Simulation summary

Calculations on CsSnSb [P3m1] with M06-SX yield a theoretical energy gap of 0.42 eV. Calculations on Cs<sub>2</sub>Rb<sub>2</sub>AuIBr<sub>2</sub> [Cmmm] with PBEsol yield a bulk modulus K of 11 GPa.